Calculated properties

At the r²SCAN level, the (11$\bar{2}$0) facet of calcium cyanamide (CaCN$_2$) in No. 166 (5.6 Å thick film) shows an ionisation energy of 4.21 eV.
According to GGA-PBE, a free-standing 2D crystal of Hf$_2$Se$_3$S has an ionisation energy of 5.70 eV.